Simulation summary

crystal & space group & case & method & result & measured \\
\hline
RbCrICl2 & Pc & - & r2SCAN+U & density 3.61 g/cm³; energy above competing phases 63 meV/atom & - \\
YMo4C4 & No. 87 & nonmagnetic calculation & r2SCAN & density 7.60 g/cm³; cohesive energy 6.61 eV/atom; states at Fermi level 0.52 per eV per atom & - \\
NbVO3(OH) & P21 & - & r2SCAN+rVV10 & density 5.04 g/cm³; cohesive energy 6.05 eV/atom & - \\
Fe2GeO4 & No. 227 & - & r2SCAN & density 5.60 g/cm³; energy above competing phases 66 meV/atom; cohesive energy 5.06 eV/atom; states at Fermi level 0.48 per eV per atom & density = 5.55 g/cm³ (spinel) \\
Rb2KFeF6 & No. 87 & - & r2SCAN+U & density 3.63 g/cm³; energy above competing phases -19 meV/atom & - \\
BaZnSn & No. 194 & - & r2SCAN+rVV10 & density 5.72 g/cm³; energy above competing phases -14 meV/atom; cohesive energy 3.10 eV/atom; states at Fermi level 0.16 per eV per atom & - \\
Ni3CoMn4Te4 & No. 215 & - & PBE & density 7.51 g/cm³; cohesive energy 3.80 eV/atom; states at Fermi level 0.22 per eV per atom & - \\
TlCuTiSe3 & No. 63 & - & HSE06 & density 6.75 g/cm³ & - \\
Cs6HgBiF2 & No. 225 & - & r2SCAN & density 4.90 g/cm³; energy above competing phases 37 meV/atom; cohesive energy 2.21 eV/atom; states at Fermi level 0.29 per eV per atom & - \\
K2MnO4 & No. 12 & - & r2SCAN+U & density 2.83 g/cm³ & K2MnO4 (Pnma): density = 2.8 g/cm³ (296 K) \\
LaRuAuP2 & No. 129 & - & r2SCAN & density 8.80 g/cm³; energy above competing phases 85 meV/atom; cohesive energy 5.02 eV/atom; states at Fermi level 0.28 per eV per atom & - \\
Pt2Te3 & No. 167 & - & optB86b-vdW & density 10.24 g/cm³; energy above competing phases 115 meV/atom; states at Fermi level 0.50 per eV per atom & - \\
Lu2NbO5(OH) & No. 2 & - & r2SCAN & density 8.03 g/cm³; energy above competing phases 29 meV/atom; cohesive energy 6.61 eV/atom & - \\
LaRuSi & P4/nmm & - & r2SCAN & density 6.86 g/cm³; energy above competing phases -32 meV/atom; cohesive energy 5.81 eV/atom; states at Fermi level 0.73 per eV per atom & - \\
Lu(SeO3)F & No. 11 & - & r2SCAN & density 5.56 g/cm³; energy above competing phases 2 meV/atom; cohesive energy 5.25 eV/atom & - \\
Gd4Ga2O & I4/mmm & - & r2SCAN & density 7.78 g/cm³; energy above competing phases 79 meV/atom; cohesive energy 4.74 eV/atom; states at Fermi level 0.49 per eV per atom & - \\